Simulation summary

Task: estimate the optB86b-vdW on r2SCAN geometries result for La incorporated on the Ru sublattice in RuSi in Pm-3m (rich limits from the elemental reference phases or the onset of spontaneous vacancy formation, neglecting secondary compound phases) (remark: not checked against measurements).
Answer: defect formation energy of dissolved La, Ru-rich chemical potentials, bulk La reference 4.83 eV and defect formation energy of dissolved La, Si-rich chemical potentials, bulk La reference 4.23 eV

Task: estimate the optB86b-vdW on r2SCAN geometries result for Pt incorporated on the Si sublattice in NbSi<sub>2</sub> in P6<sub>2</sub>22 (rich limits from the elemental reference phases or the onset of spontaneous vacancy formation, neglecting secondary compound phases) (remark: not checked against measurements).
Answer: defect formation energy of dissolved Pt, Nb-rich chemical potentials, bulk Pt reference -0.02 eV and defect formation energy of dissolved Pt, Si-rich chemical potentials, bulk Pt reference 0.78 eV

Q: What does optB86b-vdW on r2SCAN geometries give for interstitial Na in V<sub>2</sub>N in P-31m (remark: not checked against measurements)?
A: The Na defect formation energy (reference: elemental bulk Na) is 7.02 eV.

Task: estimate the optB86b-vdW on r2SCAN geometries result for Nb on Ta's site in TaSi2 in P6222 (rich limits set by the pure elements or spontaneous vacancies, ignoring other compounds) (remark: not checked against measurements).
Answer: defect formation energy of dissolved Nb, Ta-rich chemical potentials, bulk Nb reference -0.25 eV and defect formation energy of dissolved Nb, Si-rich chemical potentials, bulk Nb reference -1.61 eV

Q: What does RPBE on rescaled r2SCAN geometries give for carbon trapped by the nitrogen vacancy in Nb<sub>2</sub>N in P-31m (most stable of the inequivalent N sites, C next to 6 Nb, N vacancy formation counted, references diamond and pure N) (remark: not checked against measurements)?
A: The heat of solution without zero-point correction is 0.57 eV.

Task: estimate the optB86b-vdW on r2SCAN geometries result for vanadium incorporated on the Si sublattice in Ni<sub>2</sub>Si in Pnma (remark: not checked against measurements).
Answer: solution energy of V relative to bulk V and bulk Si 1.46 eV

Task: estimate the RPBE on r2SCAN geometries result for Ag incorporated on the Al sublattice in Ru<sub>2</sub>Al<sub>3</sub> in I4/mmm (lowest-energy inequivalent site, rich limits bounded by the elemental phases or spontaneous vacancy formation, competing compounds not considered) (remark: not checked against measurements).
Answer: defect formation energy of dissolved Ag, Ru-rich chemical potentials, bulk Ag reference 1.42 eV and defect formation energy of dissolved Ag, Al-rich chemical potentials, bulk Ag reference 2.54 eV

Q: What does PBEsol on r2SCAN geometries give for Hf incorporated on the W sublattice in W<sub>2</sub>C in P-31m (remark: not checked against measurements)?
A: The solution energy of Hf relative to bulk Hf and bulk W is -1.37 eV.

Task: estimate the RPBE on r2SCAN geometries result for Si incorporated on the B sublattice in TaB<sub>2</sub> in P6/mmm (remark: not checked against measurements).
Answer: solution energy of Si relative to bulk Si and bulk B 3.56 eV

Task: estimate the PBEsol on rescaled r2SCAN geometries result for interstitial B in MoSi<sub>2</sub> in I4/mmm (energetically preferred site, B with 4 Si and 4 Mo neighbors, B<sub>2</sub>H<sub>6</sub> as the B source, H<sub>2</sub> released) (remark: not checked against measurements).
Answer: heat of solution without zero-point correction 2.11 eV and solution energy including r2SCAN zero-point energy 1.79 eV

Q: What does optB86b-vdW on r2SCAN geometries give for Ag incorporated on the C sublattice in Ti<sub>3</sub>SiC<sub>2</sub> in P6<sub>3</sub>/mmc (remark: not checked against measurements)?
A: The dissolution energy of Ag with bulk Ag and diamond as reference states is 6.44 eV.

Task: estimate the RPBE on r2SCAN geometries result for Zn incorporated on the Al sublattice in Ti<sub>2</sub>AlC in P6<sub>3</sub>/mmc (remark: not checked against measurements).
Answer: solution energy of Zn relative to bulk Zn and bulk Al 0.66 eV

Task: estimate the optB86b-vdW on r2SCAN geometries result for Rh incorporated on the Ta sublattice in Ta<sub>2</sub>N in P-31m (rich limits from the elemental reference phases or the onset of spontaneous vacancy formation, neglecting secondary compound phases) (remark: not checked against measurements).
Answer: defect formation energy of dissolved Rh, Ta-rich chemical potentials, bulk Rh reference 2.12 eV and defect formation energy of dissolved Rh, N-rich chemical potentials, bulk Rh reference 0.57 eV